According to DFT-HSE06, InGa5Sb6 (P3m1) has a calculated direct gap Eg,dir of 0.407 eV.
According to DFT-HSE06, Hf2Mo (Cmcm) (+2% axial strain in the [010] direction) has an atomic volume of 20.2 Å3/atom.
At the EAM (force field) level, NiAu3 (P4/mmm) (under biaxial strain of -3% in the (001) plane) (remark: without LO-TO splitting) shows a highest-frequency Γ mode without LO–TO splitting of 196 cm-1.
According to DFT-PBEsol, Na2ThAs2 (P-3m1) has an effective mass of electrons of 0.52 mₑ.